Compound & System & Theory & Remark & Stiffness coefficient C11 [GPa] & Stiffness coefficient C22 [GPa] & Stiffness coefficient C33 [GPa] & Stiffness coefficient C23 [GPa] & Stiffness coefficient C13 [GPa] & Stiffness coefficient C12 [GPa] \\
\hline
Pca2₁ ZrO$_{2}$ with Sr on 3.12% and W on 3.12% of the cation sites & no applied stress, random alloy modelled by one Zr$_{30}$SrWO$_{64}$ SQS, single-domain, axis convention: 1 the longest axis, 3 parallel to P on the fluorite-referenced branch & r2SCAN+rVV10 & not checked against measurements & 332 & 369 & 352 & 121 & 97 & 130 \\